r2SCAN+rVV10 predicts that a silicon dopant on a carbon site in MoMnGaC in P6$_3$mc, no. 186 (sublattice concentration 1/8) has an electronic density of states near the Fermi level (within about 0.4 eV) of 0.436 states/eV per atom, a spin polarization near the Fermi level of -18.28 %, a net spin magnetization integrated over the cell of 16.86 μB and a highest spin magnetic moment among all atomic sites of 2.982 μB.

PBEsol gives a neutral missing manganese atom in TiMnGaC in P-6m2, no. 187 (cell size N$_{atoms}$ = 32) an electronic density of states near the Fermi level (within about 0.4 eV) of 0.585 states/eV per atom, a spin polarization near the Fermi level of -11.33 %, a net spin magnetization integrated over the cell of 6.279 μB and a highest spin magnetic moment among all atomic sites of 0.977 μB.

SG4 gives Heusler TiCu$_2$Al an electronic density of states near the Fermi level (within about 0.4 eV) of 0.453 states/eV per atom.

r²SCAN gives a neutral missing nitrogen atom (next to 5 Ti and 1 V) in Ti$_5$VC$_3$N$_3$ in Pm, no. 6 (cell size N$_{atoms}$ = 24) an electronic density of states near the Fermi level (within about 0.4 eV) of 0.356 states/eV per atom.

BLYP gives neutral hafnium on the niobium site in HfNb$_2$IrO$_8$ in Cmmm, no. 65 (cell size N$_{atoms}$ = 24) an electronic density of states near the Fermi level (within about 0.4 eV) of 0.107 states/eV per atom.

r²SCAN predicts that an arsenic dopant on a nitrogen site in ordered Sc$_{1.5}$In$_{0.5}$N in P6$_3$/mmc, no. 194 (sublattice concentration 1/12) (remark: doubtful) has an electronic density of states near the Fermi level (within about 0.4 eV) of 0.328 states/eV per atom.

r²SCAN gives Al substituting for Mg (next to 3 Ir and 5 Rh) in Mg4IrRh3 in R-3m (1 in 16) an electronic density of states near the Fermi level (within about 0.4 eV) of 0.632 states/eV per atom.

HSE06 predicts that Ir$_3$Pt in P4/mmm, no. 123 has an electronic density of states near the Fermi level (within about 0.4 eV) of 0.814 states/eV per atom.

HSE06 predicts that B substituting for C (site 2 of 8) in Nb3Ti5C8 in R3m (12.5% B) has an electronic density of states near the Fermi level (within about 0.4 eV) of 0.182 states/eV per atom.

r2SCAN+SOC predicts that Sr$_2$Au$_5$Al$_5$ in Pmmm, no. 47 has an electronic density of states near the Fermi level (within about 0.4 eV) of 0.361 states/eV per atom.

LDA gives a selenium dopant on a sulfur site (site 1 of 2) in Sc$_6$Ge$_2$PS$_3$ in P-1, no. 2 (sublattice concentration 1/9) an electronic density of states near the Fermi level (within about 0.4 eV) of 0.275 states/eV per atom.

PBEsol gives a neutral missing nickel atom in Rh$_2$NiAl$_4$ in R-3m, no. 166 (cell size N$_{atoms}$ = 28) an electronic density of states near the Fermi level (within about 0.4 eV) of 0.324 states/eV per atom.

HSE06 predicts that the neutral nitrogen interstitial in TaNi$_7$ in P-6m2, no. 187 (cell size N$_{atoms}$ = 24) has an electronic density of states near the Fermi level (within about 0.4 eV) of 0.536 states/eV per atom.

HISS predicts that In$_3$B$_2$P$_2$As$_3$ in Cm, no. 8 has an electronic density of states near the Fermi level (within about 0.4 eV) of 0.009 states/eV per atom.

PBEsol gives HgSnBi$_2$ in Fm-3m, no. 225 an electronic density of states near the Fermi level (within about 0.4 eV) of 0.629 states/eV per atom.

LDA predicts that a gallium dopant on an indium site in AuInSn in F-43m, no. 216 (sublattice concentration 1/8) (remark: doubtful) has an electronic density of states near the Fermi level (within about 0.4 eV) of 0.337 states/eV per atom.

WC predicts that a hafnium dopant on a titanium site in ZrTiPd in I4mm, no. 107 (sublattice concentration 1/9) has an electronic density of states near the Fermi level (within about 0.4 eV) of 0.814 states/eV per atom.

PBEsol predicts that a tantalum dopant on a titanium site in cubic Laves phase TiCr$_2$ (sublattice concentration 1/8) has an electronic density of states near the Fermi level (within about 0.4 eV) of 0.640 states/eV per atom.

r2SCAN+SOC predicts that CaPt$_3$PdB in P6/mmm, no. 191 has an electronic density of states near the Fermi level (within about 0.4 eV) of 0.429 states/eV per atom.

PBEsol predicts that La$_3$Sn$_4$Bi in I4/mcm, no. 140 has an electronic density of states near the Fermi level (within about 0.4 eV) of 0.591 states/eV per atom.

HSE06 gives La$_5$YSb$_6$ in C2/m, no. 12 an electronic density of states near the Fermi level (within about 0.4 eV) of 0.100 states/eV per atom.

HSE12s gives Sr$_4$Ga$_{12}$Al$_{15}$Si in Imm2, no. 44 an electronic density of states near the Fermi level (within about 0.4 eV) of 0.234 states/eV per atom.

LDA predicts that Sc$_7$Te in Cmcm, no. 63 has an electronic density of states near the Fermi level (within about 0.4 eV) of 1.381 states/eV per atom.

PBEsol gives ordered ZrSn$_{0.5}$Ge$_{0.5}$ in Pmc2$_1$, no. 26 an electronic density of states near the Fermi level (within about 0.4 eV) of 0.351 states/eV per atom.